{"formula": "Y₂Ga₂AlInN₆", "sg": "#1", "case": "P1 order with 57% unlike pairs", "xc": "DFT (PBE)", "total energy minus that of the P1 configuration in which 71% of pairs are unlike [meV/atom]": 0.556}